First-principles data

rock-salt MgO, interstitial hydrogen atom (H_i), charge 0, spin 1/2, about Td symmetry, nucleus: Mg with 6 O at 2.06 to 2.11 Å, 3.51 Å from the atom with the most spin, mean of 12 alike; PBEsol on HSE06 geometries (remark: this charge is never the stable one); magnesium-25 quadrupole coupling constant eQV_zz/h: -2.14 MHz; Voronoi spin population of the atom: 0.003 electrons
gas-phase reaction InI3 + HF → InFI2 + HI; ωB97M-V//PBE0-D3(BJ) (remark: not checked against measurements); enthalpy of reaction at 298 K: 79.5 kJ mol⁻¹; Δ_rG (298 K, 1 bar): 74 kJ mol⁻¹; Δ_rG (500 K, 1 bar): 69 kJ mol⁻¹; Δ_rG (700 K, 1 bar): 64 kJ mol⁻¹
free-standing α-Al2O3(01-12) thin film (corundum, R-3c, 5 cation layers), pristine surface, indexed using lattice parameters 4.8, 4.8 and 13.0 Å; one-shot HSE06 on r2SCAN+rVV10 orbitals and geometries (remark: not checked against measurements; the k-mesh can miss a band edge); IP (surface with the higher vacuum level): 8.55 eV; IE (lower-E_vac face): 6.68 eV; E_EA on the high-vacuum-level side of the film: 3.51 eV; depth of the conduction band minimum below the lower of the two surface vacuum levels: 1.65 eV; theoretical E_gap (counting any surface states): 5.03 eV
otherwise H-passivated (110) surface of Ge, band of the wag of PH2 bonded to Ge (one mode per cell) at the reacting site after the step PH3(g) → PH2* + H* (at two bonded surface atoms (bare Ge and bare Ge)), cell area 1.4 nm²; r2SCAN+rVV10 (remark: the product may have lower forms); harmonic wavenumber: 624 1/cm; harmonic frequency ω of the deuterated analog (D for H): 462 1/cm
dissociative electron attachment to gas-phase CrO(OH) yielding O⁻ and Cr(OH); CCSD(T)//ωB97X-D3(BJ) (remark: not checked against measurements; some of this molecule's thresholds have a large triples correction); thermodynamic threshold (T = 0 K): 4.25 eV
gas-phase electron-impact dissociative ionization e + GaH2(OH2) → GaH(OH2)⁺ + H + 2e; PBE0-D3(BJ)//ωB97X-D3(BJ) (remark: not checked against measurements); thermodynamic threshold (T = 0 K): 9.06 eV
gaseous MgCp, name: (cyclopentadienyl)magnesium; binary-encounter-Bethe (BEB) theory on Hartree-Fock orbitals with an ωB97M-V threshold (remark: not checked against measurements); total electron impact ionisation cross-section at 50 eV: 13.9 Å²; total electron impact ionisation cross-section at 70 eV: 14.1 Å²; total electron impact ionisation cross-section at 100 eV: 13.3 Å²; total electron impact ionisation cross-section at 200 eV: 10.1 Å²; total electron impact ionisation cross-section at 500 eV: 5.79 Å²; total electron impact ionisation cross-section at 1000 eV: 3.47 Å²
the reaction SiBr2I2* → SiBrI2* + Br* on Si-terminated hexagonal MoSi2(10-11); harmonic transition-state theory on r2SCAN+rVV10//rev-vdW-DF2 (remark: the same calculation in rev-vdW-DF2 missed its lab check on barriers; the surface itself rearranges); 200 °C forward rate constant, log10(k/s⁻¹): 6.9; 300 °C forward rate constant, log10(k/s⁻¹): 8.0; 400 °C forward rate constant, log10(k/s⁻¹): 8.7; log10(k_rev/s⁻¹) at 300 °C, per site at unit coverages: -5.1; reactive sticking coefficient at 300 °C (log10): -4.1
P substituting for one Si atom at a depth of 3.3 Å in Ni/Si-terminated NiSi(010), axis convention b < a < c; rev-vdW-DF2 (remark: this method missed its lab check on pure metals); substitution energy E_sub with PH3 gas minus 3/2 H2 as the P reservoir and solid Si as the Si reservoir: -0.16 eV; ΔE_seg (this site minus the equivalent site at 5.0 Å depth): 0.02 eV
loss of one H atom from adsorbed CH3CH2CH2CH to the Al/Rh-terminated RhAl(110) surface, leaving CH3CH2CH2C* and H*; rev-vdW-DF2 (remark: not checked against measurements); reaction energy for separately adsorbed reactants and products: -0.15 eV
Hf substituting for Al at the 180° domain wall on (21-30) in wurtzite AlN, +2% biaxial basal-plane strain, IDB* whose step shifts kinks spaced 2½ cells apart, defect in charge state +1, 82 Å² of boundary per defect; r2SCAN on r2SCAN+rVV10 geometries (remark: not checked against measurements; uncorrected for its images' field, which can attract the wall); binding energy of the defect to the domain wall, positive for attraction: 0.086 eV; absolute value of the defect energy difference between the two domains: 0.000 eV
a free-standing (001) film of 6 cation layers cut from polar orthorhombic (Pca21) HfO2, polar axis c, with 1 × (O replaced by NH) on each face per 26 Å² cell, faces named by its polarization as cut; r2SCAN on r2SCAN+rVV10 geometries (remark: not checked against measurements; the film left that phase as it relaxed, and what it became depends on the search; sensitive to the arrangement of H); vacuum level of the positively polarized surface relative to the negatively polarized surface: 0.00 eV
amorphous indium gallium zinc oxide with an atomic ratio of In:Ga:Zn = 1:1:4, O atom (neighbours Ga at 1.82 Å (which has 4 O), Zn at 1.95 Å (4 O), In at 2.16 Å (5 O)), defect-free quenched configuration #3, spectral broadening 1 eV, measured ZnO peak used as the energy calibration standard; r2SCAN with a full core hole (remark: such values missed their lab check; a learned potential made the glass); E_onset (O K-edge, σ = 0.25 Mb): 531.90 eV; O K-edge XAS intensity-weighted average energy (IWAE, 528–548 eV): 538.48 eV; O K-edge XANES peak energy (peak 1 of 4): 533.2 eV; O K-edge absorption peak energy (2nd of 4 peaks): 535.9 eV; energy position of peak 3 of 4 in the O K-edge absorption spectrum: 542.9 eV; location of the 4th of 4 maxima in the O K-edge absorption cross-section: 545.9 eV
wurtzite GaN:Zn (12.5% of cation sites) with compensating N vacancies (4.17% of N sites), fully relaxed, single Ga42Zn6N46 SQS; r2SCAN+rVV10 (remark: this method missed its lab check); ε_∞,⊥: 5.79; optical dielectric constant along the c-axis: 5.94
dissociative electron attachment to gas-phase RhO(OH) producing RhO⁻ and OH; PBE0-D3(BJ)//ωB97X-D3(BJ) (remark: not checked against measurements); thermodynamic threshold (T = 0 K): 1.72 eV
amorphous Si3N4 substrate covered with NH2 at 4.3 per nm² and NH at 4.3 per nm², etch step (*N)2(*NH)Si(NH2) + HF(g) → (*N)2(*NH)SiF + NH3(g) (HF replacing NH2), initial coordination shell of the reacting Si: 4 N at 1.71, 1.71, 1.81 and 1.85 Å, scissile bond 1.71 Å, supercell area 1.16 nm²; r2SCAN+rVV10 (remark: its edge-sharing tetrahedra may be unusually reactive; one patch of a glass that a learned potential made; one site of one small amorphous model; other bonds change too; the surface is metastable, as it has a lower form); change in zero-point energy from isolated reactants to isolated products: 0.04 eV
gas-phase reaction SiCl3(NEt2) → SiCl3(NHEt) + C2H4; transition-state theory on r2SCAN-D4//PBE0-D3(BJ) (remark: not checked against measurements); log10 k∞ (s⁻¹) at 200 °C: -17.7; log10 k∞ (s⁻¹) at 300 °C: -12.2; log10 k∞ (s⁻¹) at 400 °C: -8.3
Rh in Fm-3m, interstitial Cl; r2SCAN + defect scattering theory; residual resistivity increase per at.% of defects, dilute limit: 4.63 μΩ cm per at.%
pair of neutral Cl and Hf atoms in vacuum, lowest potential curve found, separated-atom asymptote set to zero; scalar-relativistic PBE0 (remark: not checked against measurements; lacks spin-orbit coupling, which matters here); interatomic potential at 1.6 Å: 5.986 eV; interatomic potential at 1.8 Å: -1.087 eV; interatomic potential at 2 Å: -4.035 eV
nickel silicide NiSi2, (110)-oriented surface, fluorite structure, unreconstructed, stoichiometric, vicinal to (111), terraces terminated by a complete Si-Ni-Si trilayer, most stable edge termination in PBEsol at mid-range chemical potentials, lowest-coordinated atom 6-fold Ni; LDA on rescaled PBEsol geometries (remark: not checked against measurements); E_vac − E_F: 4.81 eV
aqueous conversion of [Ce(H3SiO4)(H2O)7]²⁺ (dodecahedral, doublet, ligand bound by 1 O, protonated at O ×3) to [Ce(H3SiO4)(H2O)8]²⁺ (capped square antiprismatic, doublet, ligand bound by 1 O, protonated at O ×3), balanced by liquid water; ligand, in any protonation state: silicate; PBE0-D3(BJ)/SMD//B3LYP-D4 with no outer waters (remark: not checked against measurements); standard Gibbs energy change at 25 °C: 16.1 kJ mol⁻¹
epsilon-HfH2 in I4/mmm; PBEsol + Boltzmann transport with electron-phonon scattering (remark: the same calculation in r2SCAN missed its lab check); ρ_a(295 K), phonon-limited: 11.7 micro-ohm cm; electrical resistivity due to phonon scattering at 295 K, current along c: 11.5 micro-ohm cm; resistivity due to phonon scattering at T = 295 K (1/σ_avg, with σ averaged over directions): 11.6 micro-ohm cm; EMFP at 295 K (ρλ product / phonon-limited resistivity): 15.9 nm
vacuum-separated ZrO2 (211) slab containing 5 cation planes and constructed from the antipolar orthorhombic structure (space group Pbca), indexed using lattice parameters 10.1, 5.3 and 5.1 Å, applied biaxial strain of -1.5%, nothing adsorbed; r2SCAN+rVV10 (remark: this method missed its lab check); expansion (+) or contraction (−) of the 1–2 cation layer spacing relative to bulk (numbering starts at the outermost layer, both faces averaged): 0.5 %; expansion (+) or contraction (−) of the 2–3 cation layer spacing relative to bulk (numbering starts at the outermost layer, both faces averaged): 0.2 %
amorphous In-Ga-Zn oxide (In:Ga:Zn = 10:1:1), O atom (bonded to 4 In; 3.70 Å from the defect) at an O vacancy (charge +2; the missing O was bonded to 4 In; nearest metals In at 2.2 Å, In at 2.5 Å, In at 2.6 Å, In at 2.6 Å and In at 3.7 Å); LAK on r2SCAN geometries (remark: such values missed their lab check; a learned potential made the glass); oxygen-17 quadrupolar coupling C_Q: 1.57 MHz
gaseous CS2⁺, doublet, cation of: carbon disulfide; ωB97X-D3(BJ); distance from central C to ligand S: 1.545 angstrom; S–C–S interatomic angle: 180 degrees
gas-phase DEA reaction TiCl3I + e⁻ → TiCl3⁻ + I; ωB97M-V//ωB97X-D3(BJ) (remark: not checked against measurements; unsure, as CCSD(T) disagrees); thermodynamic threshold (T = 0 K): -0.16 eV
amorphous In-Zn mixed oxide with a molar In-to-Zn ratio of 5:1, O atom (bonded to 3 In and 1 Zn; 3.84 Å from the defect) at interstitial H (charge -1; as a hydroxyl; nearest metals Zn at 2.5 Å, In at 2.6 Å, In at 2.8 Å, In at 2.9 Å and In at 2.9 Å); HSE06 on r2SCAN geometries (remark: such values missed their lab check; a learned potential made the glass; it may ionize in a larger cell; metals trap two of the electrons, and in HSE06 such forms are almost never as stable as charge +1; includes a lasting rearrangement of the glass); oxygen-17 quadrupolar coupling C_Q: -1.88 MHz
amorphous In-Ga mixed oxide with a molar In-to-Ga ratio of 1:1, Ga atom (bonded to 5 O; 2.95 Å from the defect) at an O vacancy holding two H (charge 0; as two H on metals; the missing O was bonded to 1 In and 2 Ga; nearest metals Ga at 1.9 Å, Ga at 2.0 Å, In at 2.2 Å, In at 3.2 Å and Ga at 3.2 Å); LAK on r2SCAN geometries (remark: such values missed their lab check; a learned potential made the glass); C_Q(⁷¹Ga): -11.6 MHz
Rb + Rb system (two neutral atoms in free space), lowest state identified, spin-unrestricted SCF; scalar-relativistic ωB97M-V (remark: unlike r2SCAN's); number of spin-up minus spin-down electrons with the atoms 1 Å apart: 0.00; number of spin-up minus spin-down electrons with the atoms 1.2 Å apart: 2; number of spin-up minus spin-down electrons with the atoms 1.3 Å apart: 2
gaseous GaH2(NH3), name: amminedihydridogallium; ωB97M-V//ωB97X-D3(BJ) (remark: not checked against measurements); IP_vert: 6.55 eV; adiabatic ionization potential: 5.55 eV; adiabatic electron affinity (anion is a weakly bound complex of fragments): 0.78 eV; anion VDE (anion is a weakly bound complex of fragments): 1.78 eV
Pt(111) surface carrying 11.2 adsorbed bromine atoms per nm², with no termination before adsorption, reaction 1/2 Br2(g) → Br(surface), 0.80 nm² surface cell; RPBE//r2SCAN+rVV10 (remark: r2SCAN+rVV10 missed its lab check; a rebuilt layer, which a real surface needn't reach; r2SCAN+rVV10's magnetism here may be an artefact); avg. reaction energy, zero to current coverage: -0.53 eV; mean ΔE_rxn from 7.5 nm⁻² up to this coverage: -0.11 eV
4H-CSi, indium atom occupying a silicon lattice site (InSi), 4H polytype, Si(h) site, q = -1, no phonon-carrier scattering, defect concentration 1×10²⁰ cm⁻³, directionally averaged; PBEsol (partly with r2SCAN force constants) + T-matrix and Boltzmann transport (remark: the same calculation in r2SCAN missed its lab check on dopants that give free carriers; the defect's scattering is probably a little low; from a small supercell, whose images affect the defect strongly); reduction in lattice thermal conductivity at 300 K: 63 %; extra thermal resistivity at T = 300 K: 4.0 m K/kW